DFT results

- YWN3 (Pm): TASK calculated smallest direct gap 1.460 eV
- Al4PAs3 (Pmm2), -4.5% uniaxial strain along [001], other dimensions held: evGW@r2SCAN calculated smallest direct gap 1.925 eV
- CsGaTe2 (P-1): DD-RSH-CAM calculated smallest direct gap 3.191 eV
- MgCd2Se3 (P63mc): ωB97X calculated smallest direct gap 6.248 eV